DFT results

Ge3Si2 in R3m, #160 by PBE => formation energy from the elements 0.02 eV/atom
B1 TaC by LDA (remark: doubtful) => formation energy from the elements -0.66 eV/atom; vs observed: formation enthalpy = -34.6 kcal/mol (298 K)
Sr2HfPbO6 in P4/mmm, #123 by PBE (remark: doubtful: it includes the strain energy of another functional's geometry) => formation energy from the elements -2.43 eV/atom
CdIn2SnO6 in P-6m2, #187 by LDA (remark: doubtful: it includes the strain energy of another functional's geometry) => formation energy from the elements -1.55 eV/atom
Ta3NbS8 in Imm2, #44 by PBE+D3(BJ) => formation energy from the elements -1.17 eV/atom
Sr3Zr3In2N2 in P-4m2 by r2SCAN (remark: doubtful: it includes the strain energy of another functional's geometry) => formation energy from the elements -0.66 eV/atom
ErAl2 in Fd-3m by r2SCAN => formation energy from the elements -0.59 eV/atom
AuNbCGe in R3m, #160 by RPBE (remark: doubtful: it includes the strain energy of another functional's geometry) => formation energy from the elements 0.22 eV/atom
TiAl in P-6m2, #187 by AM05 => formation energy from the elements -0.26 eV/atom; vs observed: TiAl (δ): formation enthalpy = -73.9 kJ/mol
W3Mo2 in Fmmm, #69 by PBEsol => formation energy from the elements 0.00 eV/atom
TaCoIr in Imma, #74 by SevenNet-l3i5 (machine-learned potential) => formation energy from the elements -0.39 eV/atom
CaSO4 in F-43m, #216 by WC => formation energy from the elements -2.04 eV/atom; vs observed: CaSO4 (Cmcm): formation enthalpy = -1432.7 kJ/mol (298 K)